{"formula": "VNbN2", "sg": "P3m1", "case": "(11-20) facet, film 7.8 angstroms in thickness", "xc": "GGA-PBE", "calculated energy gap [eV]": 0.0}
{"formula": "chalcopyrite SnZnAs2", "sg": "I-42d", "case": "(110) facet, film 8.3 angstroms in thickness", "observed": "bulk SnZnAs2 (I-42d): band gap = 0.73 eV", "xc": "HSE", "calculated energy gap [eV]": 1.0}